Computed values

crystal & space group & system & theory & remark & energy of formation [eV] \\
\hline
Pt3S2Se4 & P-3m1 & neutral vacant Se site (site 2 of 2), vs. pure elements, 36 atoms/cell & SevenNet-0 (machine-learned potential) & doubtful: it includes the strain energy of another functional's geometry & 0.3 \\
ordered Sb2S1.5Te1.5 & - & neutral Sb-on-S antisite defect (6-fold site) in a sheet, vs. pure elements, 20 atoms/cell & GGA-PBE & - & 1.3 \\
TiThB4 & Cmmm & neutral vacant Th site, vs. pure elements, 24 atoms/cell & r²SCAN & - & 5.8 \\
Ba2SrTi3O9 & Pm & neutral O vacancy (site 1 of 9), 30-atom cell, from the pure elements & r²SCAN & - & 5.9 \\